First-principles data

NaInSe2 (R-3m) was studied in TPSS, where its calculated band gap equals 1.24 eV.
Within vdW-DF3-opt2, a neutral Ti-on-Sc antisite in ScTiPd2 (P4/mmm) (32-atom cell) is found to have an electronic density of states near the Fermi level (within about 0.4 eV) of 1.209 states/eV per atom.
Within r2SCAN+SOC, W2NiP3 (100) (C2/m, No. 12) (thickness t = 6.1 Å) is found to have a WF of 4.61 eV.
La2Pd5Ge2 (P4/mmm, No. 123) was studied in r2SCAN meta-GGA, where its unit cell dimension a equals 4.377 Å and its lattice parameter c equals 8.999 Å.
Within vdW-DF3-opt2, HfPd2Ag (P4/mmm, No. 123) is found to have an electronic density of states near the Fermi level (within about 0.4 eV) of 0.363 states/eV per atom.
A neutral vacancy on the aluminum sublattice in SrAl2Te4 (Cccm, No. 66) (supercell of 28 atoms) was studied in HSE06 hybrid DFT, where its calculated energy gap between occupied and unoccupied states equals 0.000 eV.
Within r2SCAN meta-GGA, a rhodium atom occupying a titanium lattice site in TiCoSi (P31m, No. 157) (sublattice concentration 1/9) is found to have a ΔE_sub of 0.52 eV.
Within HISS+SOC, BiGaO3 (001) (P2_1/c, No. 14) (thickness t = 7.5 Å) (remark: doubtful: it includes the strain energy of another functional's geometry) is found to have a surface formation energy of 0.38 J m⁻².
A thin film exposing the (111) face of ordered Mg2Si0.25Sn0.75 (approximately 12 Å thick) was studied in DFT (PBEsol), where its unit cell dimension a equals 9.392 Å, its ⟨d_NN⟩ equals 2.782 Å and its thickness t measured between outermost atomic centres equals 9.110 Å.
W3PN2 (P-62c, No. 190) was studied in rSCAN (remark: doubtful: it includes the strain energy of another functional's geometry), where its mixing energy relative to WN and WP in the P-6m2 structure equals 275.9 meV atom⁻¹.
Within DFT (PBEsol), an antimony atom occupying a selenium lattice site in KNa4CuO2Se (P4/mmm, No. 123) (sublattice concentration 1/4) is found to have a ΔE_sub of 2.86 eV.
The (010) surface of La6CO5 (C2/m) (10.9 Å film) was studied in r2SCAN meta-GGA, where its surface formation energy equals 1.12 J m⁻².
YAgHfS4 (Imma, No. 74) was studied in mBEEF, where its calculated largest energy gap near the Fermi level equals 1.155 eV and its calculated energy gap between occupied and unoccupied states equals 1.155 eV.
Within DFT (PBEsol), a silver atom occupying a bismuth lattice site in Sc5SnBi4 (I4/m, No. 87) (sublattice concentration 1/12) is found to have an electronic density of states near the Fermi level (within about 0.4 eV) of 0.382 states/eV per atom.
Within DFT (PBEsol), the (11-20) surface of Mn3Fe2Co2 (R-3m) (4.8 Å film) (remark: doubtful) is found to have a WF of 4.60 eV.
Within HSE06 hybrid DFT, ordered In0.5Ga0.5S (010) (C2/c, No. 15) (thickness t = 11.9 Å) is found to have a calculated min. direct gap of 0.841 eV.